MgCd$_{4}$BeS$_{3}$Te$_{3}$ (Cm) | HSE (remark: doubtful: it includes the strain energy of another functional's geometry) | excess enthalpy over a mechanical mixture of Cm Cd$_{5}$BeS$_{3}$Te$_{3}$ and Cm Mg$_{5}$BeS$_{3}$Te$_{3}$ 1.746 meV/atom
Mg$_{4}$CdBeS$_{3}$Te$_{3}$ (Cm) | WC | excess enthalpy over a mechanical mixture of Cm Cd$_{5}$BeS$_{3}$Te$_{3}$ and Cm Mg$_{5}$BeS$_{3}$Te$_{3}$ 12.15 meV/atom